HSE06 ΔSCF on r²SCAN geometries predicts that an O atom (neighbours Zn at 1.96 Å (which has 4 O), Zn at 2.02 Å (4 O), Zn at 2.09 Å (4 O), In at 2.20 Å (6 O)) in a-InGaZnO4 model prepared by cooling at 3 K/ps (pristine, quenched model 7) (remark: not checked against measurements; a learned potential made the glass) has an O 1s chemical shift in binding energy, referenced to the average of all O sites in the defect-free film of -0.12 eV.